{"compound": "Ni2GaBi(100) surface", "space_group": "#31", "system": "slab thickness = 4.0 Å", "method": "PBE", "work function [eV]": 4.3}